Computed values

compound, space group, system, method, remark, result
chromium thiochloride, -, "two-dimensional crystal, two layers, parallel, Cl over Cr", rVV10, -, highest spin moment of any atom 2.827 μ_B; binding energy per unit area between the two layers 0.301 J/m^2
tetragonal calcium manganese oxide (CaMnO₂), P4/mmm, 1 + 1 superlattice, DFT-r2SCAN, not the ground state, highest spin moment of any atom 4.550 μ_B
MnPtSe2S2, Cm, 1 + 1 superlattice, DFT (LDA), doubtful: it relaxed to a cell whose proportions differ from the given one's by over 8%, highest spin moment of any atom 2.347 μ_B
trigonal MnCuNaTeSe, P3m1, 3 + 3 superlattice, BEEF-vdW, -, highest spin moment of any atom 4.267 μ_B